Simulation summary

Task: estimate the RPBE on rescaled r²SCAN geometries result for interstitial Ar in Pd [Fm-3m] (most stable site, Ar taken from Ar gas) (remark: not checked against measurements; run without spin, though r2SCAN would give the crystal moments; the small cell strains the interstitial, raising its energy).
Answer: E_sol (no ZPE) 8.20 eV and solution energy including r2SCAN zero-point energy 8.23 eV

Task: estimate the HSE06 result for a Si-centred dangling bond with O₂Si back-bonds near the interface of SiO2 grown on Si(110) (1.4 Å into the amorphous SiO2 from interface 1, total charge 0, reaction: Si-Cl + H2O → Si-OH + HCl) (remark: one path at one site in one model; not checked against measurements).
Answer: reactant-state energy measured from the neutral passivated site and a gas-phase H2O molecule at infinite separation -0.07 eV and E_final − [E(isolated neutral passivated site) + E(H2O, gas)] -0.07 eV